DFT results

Q: What does r2SCAN+rVV10 give for LiAlHO (#194)?
A: The magnetic moment is 0.0 μB/atom.